Calculated properties

At the GGA-PBEsol level, Rh₄Ga₃Sn [P4/mmm, no. 123] shows a shear modulus of 61 GPa and a Young's modulus of 166 GPa.
At the GGA-PBEsol level, Pb₄PtIr₃O₁₄ [R-3m, no. 166] shows a shear modulus of 92 GPa and a Young's modulus of 233 GPa.
At the r2SCAN+rVV10 level, AgAlTeSe [I212121] shows a shear modulus of 16 GPa and a Young's modulus of 44 GPa.
According to r²SCAN, MnPt5 [Cmmm] has a shear modulus of 85 GPa and a Young's modulus of 228 GPa.
According to r²SCAN, Pt₃AuPb₄ [P-3m1, no. 164] has a shear modulus of 26 GPa and a Young's modulus of 72 GPa.
At the r²SCAN level, KB21H18 [P63/m] shows a shear modulus of 3 GPa and a Young's modulus of 8 GPa.
At the r2SCAN+rVV10 level, LiSnN [P6₃mc, no. 186] shows a shear modulus of 29 GPa and a Young's modulus of 75 GPa.
At the r2SCAN+rVV10 level, Cu₃P₄S₃I₃ [Pnma, no. 62] shows a shear modulus of 12 GPa and a Young's modulus of 30 GPa.
At the r²SCAN level, Mo₅Si₃C Nowotny phase shows a shear modulus of 129 GPa and a Young's modulus of 331 GPa.
According to r2SCAN+rVV10, NaB₃O₅ [Pna2₁, no. 33] has a shear modulus of 37 GPa and a Young's modulus of 96 GPa.
At the r²SCAN level, TcSi22O44(PO4) [C2] shows a shear modulus of 43 GPa and a Young's modulus of 94 GPa.
According to r²SCAN, Hf6TiN8 [P-1] has a shear modulus of 168 GPa and a Young's modulus of 408 GPa.
At the r2SCAN+rVV10 level, olivine-type Mn₂GeTe₄ shows a shear modulus of 20 GPa and a Young's modulus of 51 GPa.
At the r2SCAN+rVV10 level, Mg10P4N13F [Cm] shows a shear modulus of 82 GPa and a Young's modulus of 207 GPa.
According to GGA-PBEsol, CoSi₄ [P4/mmm, no. 123] has a shear modulus of 89 GPa and a Young's modulus of 224 GPa.
At the r²SCAN level, Ba₅Ru₂O₉I₂ [P6₃/mmc, no. 194] shows a shear modulus of 23 GPa and a Young's modulus of 57 GPa.